Simulation summary

At the r²SCAN+U level, trigonal NiPd2F9 (P321) shows a minimum Pd–F interatomic distance of 1.94 Å and a minimum Ni–F interatomic distance of 2.00 Å. At the r²SCAN+rVV10 level, rhombohedral RbAg2Zn2Br7 (R32) shows an atomic volume of 41.6 Å^3/atom. According to r²SCAN+rVV10, monoclinic IrSbBr6 (C2) has a hole density-of-states effective mass of 1.9 m_e, a N_v at 300 K of 6.3e+19 per cm³ and an energy separation between the two highest valence bands of 0.72 eV. At the r2SCAN level, tetragonal MgPd5Al (P4/mmm) shows a partial DOS of Pd 4d states at E_F per eV and Pd atom of 0.32 and a partial DOS of Al 3p states at E_F per eV and Al atom of 0.45. According to r²SCAN+rVV10, rhombohedral RbTlPb2I6 (R3) has a theoretical minimum direct band gap of 2.30 eV and a theoretical SOC-corrected band gap of 1.16 eV. At the r2SCAN level, monoclinic Ba3Ge2Si2 (C2/m) shows a Ba 5p electron count per atom (filled states) of 6.0, an occupied Ba 5p band centre relative to E_F of -13.77 eV, a Ge 4s electron count per atom (filled states) of 1.6, an occupied Ge 4s band centre relative to E_F of -7.86 eV, a Ge 4p electron count per atom (filled states) of 3.7 and an occupied Ge 4p band centre relative to E_F of -1.63 eV. At the r2SCAN level, NdPt2 (Fd-3m) shows an elastic constant C11 of 247 GPa, an elastic constant C12 of 128 GPa and an elastic constant C44 of 87.3 GPa. At the r2SCAN level, Nb3Mo3Al2 (R32) shows a CIE L* of 79, a CIELAB red-green coordinate a* of 2, a b* value of -1 and a colour coordinate C* (CIELAB) of 2.